DFT results

Crystal  Case  Method  Remark  Transition-state energy (relative to the separated reactants) [eV]  Activation barrier (from the adsorbed state) [eV]
amorphous SiO2 surface bearing 4.1 OH groups per nm²  reaction O-[C4H12NSi]* + Ru(EtCp)(dmpd) → O-Ru(EtCp)* + [C4H12NSi]dmpd (Ru(EtCp)(dmpd) = (2,4-dimethylpentadienyl)(ethylcyclopentadienyl)ruthenium) at a full inhibitor layer of bis(dimethylamino)dimethylsilane (bound by SiMe2(NMe2)2 + H* → SiC4H12N* + C2H7N; 2.1 per nm²), simulation cell cross-section 1.45 nm²  r2SCAN+rVV10  not checked against measurements; from a constrained structure, not a true saddle; one patch of a glass that a learned potential made; the slab has a lower form  3.17  3.97